Computed values

monoclinic Hg₆S₂SeTe₃ (Cm), ε_biax = -2% in the (001) plane | LDA | longest distance from Se to its first shell of neighbours 2.706 Å | strain normal to the (001) plane 2.408 %
monoclinic GaInSeTe (P2/m), at a pressure of 1 GPa | r2SCAN | longest distance from Se to its first shell of neighbours 3.113 Å | change in volume -2.208 %
monoclinic CuSe₂Y (P2₁/c), ε_biax = -1.5% in the (100) plane | PBEsol | longest distance from Se to its first shell of neighbours 2.518 Å | strain normal to the (100) plane 1.543 %
orthorhombic Cd₂Hg₂SSeTe₂ (Pmm2) | PBEsol | longest distance from Se to its first shell of neighbours 2.700 Å